- SnGeSe2 in Pmc21: r²SCAN and r²SCAN+rVV10 maximum Pockels coefficient r_max 8.54 pm/V, maximum electro-optic figure of merit n³r 459 pm/V, maximum electro-optic figure of merit n³r/ε (ε along the field) 15.7 pm/V